DFT results

Calculations on the reaction Nb(Cp)* → Nb* + (Cp)* on Si-terminated NbSi2(10-12) with optB88-vdW//rev-vdW-DF2 (remark: this method puts whole depositions too far uphill; the surface itself rearranges) yield a reaction energy at infinite separation of the adsorbed species of 2.10 eV. Calculations on BC* dissociation into B* and C* on Rh(211) with RPBE//rev-vdW-DF2 (remark: not checked against measurements) yield a reaction energy at infinite separation of the adsorbed species of -0.75 eV. Calculations on the reaction Ta(NMe2)5 → Ta(NMe2)4* + NMe2* (Ta(NMe2)5 = pentakis(dimethylamido)tantalum) at a full inhibitor layer of bis(dimethylamino)dimethylsilane (bound by SiMe2(NMe2)2 → SiC4H12N* + C2H6N*; 1.3 per nm²) on clean tungsten (110) surface (1.48 nm² supercell) with optB88-vdW//r2SCAN+rVV10 (remark: not checked against measurements; a product has no bond to the surface, and might desorb; the inhibitors move aside, over an unknown barrier) yield a reaction energy from the separated reactants to the adsorbed products of 0.50 eV. With r2SCAN+rVV10, we obtain for the reaction MoO2Cl2 → MoO2Cl2* (between the inhibitors) at a full inhibitor layer of butanoic acid (bound by nPrCOOH → C4H7O* + O* + ½ H2; 3.9 per nm²) on clean molybdenum (110) surface (1.54 nm² supercell) (remark: not checked against measurements; the inhibitors move aside, over an unknown barrier) a reaction energy from the separated reactants to the adsorbed products of -2.51 eV. With r2SCAN+rVV10//rev-vdW-DF2, we obtain for the reaction Ru(tmm)(CO)2* → Ru(CO)2* + tmm* on Ru(10-15) (tmm: trimethylenemethane) (remark: this method puts whole depositions too far uphill) a reaction energy at infinite separation of the adsorbed species of -0.05 eV. Calculations on the reaction [C2H5O]* + Hf(MeCp)2Me(OMe) → Me* + [C2H5O]Hf(MeCp)2(OMe) (Hf(MeCp)2Me(OMe) = methoxo(methyl)bis(methylcyclopentadienyl)hafnium) at a full inhibitor layer of ethanol (bound by EtOH → C2H5O* + ½ H2; 4.7 per nm²), less one molecule per cell, on clean copper (111) surface (1.48 nm² supercell) with rev-vdW-DF2//r2SCAN+rVV10 (remark: not checked against measurements) yield a reaction energy from the separated reactants to the adsorbed products of -1.23 eV and an E(separated products) − E(separated reactants) of -0.59 eV. With RPBE//rev-vdW-DF2, we obtain for dissociation of adsorbed Si2H6 into 2 adsorbed SiH3 on the Ni/Si-terminated NiSi(111) surface (remark: not checked against measurements) a reaction energy at infinite separation of the adsorbed species of -1.56 eV. Calculations on the surface reaction CH2CC(ads) + O(ads) → CHCC(ads) + OH(ads) on Co(0001) with RPBE//rev-vdW-DF2 (remark: not checked against measurements) yield a reaction energy at infinite separation of the adsorbed species of 0.57 eV. With RPBE//rev-vdW-DF2, we obtain for the reaction Ti(N(CH3)2)2Cl2* + H* → Ti(N(CH3)2)Cl2* + HN(CH3)2* on Al-terminated γ-TiAl(110) (remark: this method puts whole depositions too far uphill) a reaction energy at infinite separation of the adsorbed species of -0.12 eV. With ωB97M-V//r2SCAN+rVV10, we obtain for the reaction SiH2Cl* + H* → SiH2* + HCl(g) (elimination from an adsorbed fragment; the group's Cl leaves with the other site's H, and its Si atom bonds to that site) at the two atoms of one dimer (Si-SiH2Cl and Si-H) on 2×1-reconstructed Si(001), otherwise H-terminated (2.36 nm² surface cell) (remark: not checked against measurements) an E_rxn to fully separated products of 2.30 eV, a ΔE_rxn (adsorbed products, before desorption) of 2.06 eV and an E_des (product) of 0.24 eV. Calculations on scission of surface-bound CH3CH(CH)NC(CH3)NCH(CH3)CH3 into surface-bound CH3CH(CH3)NC(CH3)N and CH3CHCH on the Al/Co termination of CoAl(110) with rev-vdW-DF2 (remark: not checked against measurements; the program warned about an electronic state) yield a reaction energy at infinite separation of the adsorbed species of -0.60 eV. Calculations on the conversion of Ta(CH3O)2(NH3)* to Ta(CH3OH)(CH3O)(NH2)* on N-terminated ε-TaN(10-11) with RPBE//rev-vdW-DF2 (remark: this method puts whole depositions too far uphill) yield a reaction energy at infinite separation of the adsorbed species of 0.40 eV. With optB88-vdW//r2SCAN+rVV10, we obtain for the reaction MoOCl4 → MoOCl3* + Cl* at a full inhibitor layer of aniline (bound by aniline → C6H6N* + ½ H2; 4.5 per nm²) on TiN(100) (clean surface) (1.78 nm² supercell) (remark: not checked against measurements; other bonds change too) a reaction energy from the separated reactants to the adsorbed products of -0.88 eV. With r2SCAN+rVV10//rev-vdW-DF2, we obtain for the splitting of surface-bound TaI into adsorbed tantalum and iodine atoms on Al-terminated Al3Ta(110) (remark: this method puts whole depositions too far uphill) a reaction energy at infinite separation of the adsorbed species of 0.79 eV. Calculations on the reaction [C2H5S2]* + MoO2Cl2 → Cl* + [C2H5S2]MoO2Cl at a full inhibitor layer of 1,2-ethanedithiol (bound by ethanedithiol + OH* → C2H5S2* + H2O; 2.7 per nm²) on amorphous Al2O3 with 7.2×10¹⁴ OH/cm² (1.11 nm² supercell) with HSE06-D3(BJ)//r2SCAN+rVV10 (remark: not checked against measurements; one patch of a glass that a learned potential made; the separated products may be too high; the slab has a lower form) yield an E(separated products) − E(separated reactants) of -0.08 eV. With RPBE//rev-vdW-DF2, we obtain for the reaction CH3NH* → CH3* + NH* on Al/Ni-terminated NiAl(110) (remark: not checked against measurements) a reaction energy at infinite separation of the adsorbed species of 0.16 eV. Calculations on the reaction N-H* + N-Si(SiCl3)Cl2* → (N)2Si(SiCl3)Cl* + HCl (later ligand exchange; following N-H* + Si2Cl6 → N-Si(SiCl3)Cl2* + HCl; the grafted Si is bonded to one NH of the surface; SiCl3 = trichlorosilyl) on β-Si3N4(0001) with 6.0 NH2 and 6.0 NH per nm² (1.50 nm² cell) with rev-vdW-DF2//r2SCAN+rVV10 (remark: not checked against measurements) yield a best-site reaction energy, products separated of 0.83 eV. With r2SCAN+rVV10, we obtain for the reaction O-H* + Si(OH)(OtBu)3 → O-Si(OH)(OtBu)2* + tBuOH (Si(OH)(OtBu)3 = tris(tert-butoxy)(hydroxy)silane) on methylated amorphous SiO2 (a model of SiOCH), with 2.8 Si-CH3 and 1.4 OH per nm² (1.45 nm² cell) (remark: not checked against measurements; one patch of a glass that a learned potential made; the slab may have a lower form) a reaction energy from the separated reactants to the adsorbed products of -1.12 eV, an E(separated products) − E(separated reactants) of -0.55 eV, an overall reaction energy, separated reactants to separated products (annealed surface) of -0.70 eV and a byproduct desorption energy, E_des of 0.57 eV. Calculations on the reaction Ru(tmm)(CO)3 → Ru(tmm)(CO)2* + CO (Ru(tmm)(CO)3 = tricarbonyl(trimethylenemethane)ruthenium) at a full inhibitor layer of bis(dimethylamino)dimethylsilane (bound by SiMe2(NMe2)2 + H* → SiC4H12N* + C2H7N; 2.3 per nm²), less one molecule per cell, on hydroxylated monoclinic ZrO2(-111), with 4.5 bridging OH per nm² (1.33 nm² cell) with rev-vdW-DF2//r2SCAN+rVV10 (remark: not checked against measurements) yield a reaction energy from the separated reactants to the adsorbed products of 0.30 eV and an E(separated products) − E(separated reactants) of 0.42 eV. Calculations on CH3N(C)CH2CNCH(ads) → CH3N(C)CH2CNC(ads) + H(ads) on the Ni(111) surface with RPBE//rev-vdW-DF2 (remark: not checked against measurements) yield a reaction energy at infinite separation of the adsorbed species of -0.15 eV. With HSE06-D3(BJ)//r2SCAN+rVV10, we obtain for the reaction O-H* + RuO4 → O* and (RuO4·H)* on Cu2O(100) with 5.6 bridging OH per nm² (a model of copper's native oxide) (1.43 nm² cell) (remark: not checked against measurements; its electronic state is in doubt) a reaction energy from the separated reactants to the adsorbed products of -0.93 eV. Calculations on the surface step cyclo[CH(SiCl)CHCHCHCH]* → cyclo[CH(Si)CHCHCHCH]* + Cl* on the Si-terminated C54-TiSi2(111) surface with r2SCAN+rVV10//rev-vdW-DF2 (remark: not checked against measurements) yield a reaction energy at infinite separation of the adsorbed species of 0.17 eV. With optB88-vdW//r2SCAN+rVV10, we obtain for the reaction BuSH → SBu* + H* (by S-H scission; BuSH = butanethiol) on clean tantalum (110) surface (1.23 nm² supercell) (remark: not checked against measurements) a reaction energy from the separated reactants to the adsorbed products, with the surface annealed of -4.13 eV. Calculations on the reaction Al(CH3)3I* → Al(CH3)2I* + CH3* on Al-terminated θ-CuAl2(001) with RPBE//rev-vdW-DF2 (remark: this method puts whole depositions too far uphill) yield a reaction energy at infinite separation of the adsorbed species of -0.43 eV.